Relaxed structures from a DFT study of the etch step (*O)SiF3 + H(g) → *O• + SiHF3(g) (H• breaking the last Si-O back bond, from the Si side; once the site has reacted with 2 HF) on α-cristobalite SiO2(101) with 4.9 F per nm²

They can include metastable forms and reference structures, such as a clean host or a free molecule. Learned potentials proposed many of the starting structures, and made any amorphous part.

A slab (F10H11O56Si32, net moment 1 μB), relaxed in r2SCAN+rVV10 with the first 40 atoms held:
109
Lattice="12.8567 0 0 -2.0524 12.6918 0 0 0 25" pbc="T T F"
H 7.08 2.814 6
H 3.353 5.987 6
H -0.375 9.16 6
H 8.755 12.333 6
H 1.73 0.184 6.474
H 10.859 3.357 6.474
H 7.132 6.53 6.474
H 3.405 9.703 6.474
O 5.86 1.102 7.332
O 2.133 4.275 7.332
O 11.262 7.448 7.332
O 7.535 10.621 7.332
Si 6.589 2.542 7.355
Si 2.862 5.715 7.355
Si -0.866 8.888 7.355
Si 8.264 12.061 7.355
Si 2.254 0.295 7.843
O 9.267 0.518 7.774
Si 11.383 3.467 7.843
O 5.539 3.691 7.774
Si 7.656 6.64 7.843
O 1.812 6.864 7.774
Si 3.929 9.813 7.843
O 10.941 10.037 7.774
O 0 2.816 7.898
O 9.129 5.989 7.898
O 5.402 9.162 7.898
O 1.675 12.335 7.898
Si 5.232 0.017 8.345
O 2.383 1.84 8.29
Si 1.505 3.19 8.345
O 11.512 5.013 8.29
Si 10.634 6.363 8.345
O 7.785 8.186 8.29
Si 6.907 9.536 8.345
O 4.058 11.358 8.29
O 7.806 2.577 8.414
O 4.078 5.75 8.414
O 0.351 8.923 8.414
O 9.481 12.096 8.414
Si 9.099 1.715 8.848
Si 5.376 4.891 8.847
Si 1.65 8.065 8.844
Si 10.78 11.238 8.844
O 10.406 2.669 8.869
O 6.682 5.844 8.865
O 2.954 9.018 8.865
O -0.776 12.195 8.865
O 5.254 0.653 9.827
O 1.551 3.843 9.822
O 10.668 7.002 9.83
O 6.93 10.184 9.825
O 8.887 1.12 10.342
O 5.184 4.299 10.336
O 1.457 7.472 10.332
O 10.59 10.639 10.33
O 5.821 8.282 11.24
Si 4.717 0.368 11.325
O 0.373 2.1 11.339
Si 1.053 3.562 11.329
O 9.424 5.282 11.331
Si 10.149 6.725 11.331
Si 6.391 9.8 11.292
O 1.948 11.605 11.309
O 11.092 0.633 11.721
O 3.604 1.469 11.742
O 5.204 10.834 11.679
Si 9.616 1.275 11.771
O 7.317 3.762 11.819
Si 5.826 4.379 11.819
O -0.024 4.682 11.759
O 3.582 6.963 11.831
Si 2.105 7.614 11.807
O 9.096 7.865 11.767
Si -1.635 10.774 11.812
O -0.169 10.099 11.867
H 6.774 0.174 12.161
O 9.727 2.824 12.205
O 2.245 9.164 12.241
O -1.46 12.325 12.236
Si 12.569 0.973 12.268
Si 8.808 4.144 12.286
O 5.935 5.909 12.326
Si 5.099 7.275 12.268
Si 1.336 10.493 12.293
O 5.904 0.513 12.406
O 2.287 3.636 12.363
O 11.388 6.77 12.364
O 7.601 9.924 12.36
H 4.832 10.726 12.563
Si 3.526 2.693 12.791
O 4.882 3.552 12.821
Si -0.178 5.91 12.798
O 1.143 6.828 12.831
Si 8.914 9.093 12.8
O 10.225 10.023 12.827
O 8.757 0.458 12.88
F 12.479 1.511 13.744
F 5.108 7.964 13.686
F 8.811 4.677 13.764
F 1.349 11.05 13.763
F 3.266 2.144 14.235
F -0.405 5.349 14.243
F 8.687 8.537 14.247
Si 6.862 12.465 14.321
H 6.851 2.481 14.463
F 5.77 11.348 14.46
F 8.283 11.827 14.488
F 8.712 0.811 15.468
